DFT results

a-SiO₂ (4.1 OH/nm²), C atom (in a molecule with no bond to the surface; bonded to 2 H and 2 C; one of 2 alike) of intact adsorbed trimethyl(pyrrolidino)silane, areal coverage of 0.69 per square nanometer
functional: r2SCAN on r2SCAN+rVV10 geometries
remark: one small patch, and a learned potential made the glass; the surface is metastable, as it has a lower form; at best metastable, as a reacted form is lower
Bader charge of C (ground state): 0.01 e
Bader charge of C (with the core hole, counting its charge): -1.07 e
adsorbate's gain of Bader electrons with the core hole (which overstates the charge transfer): 0.05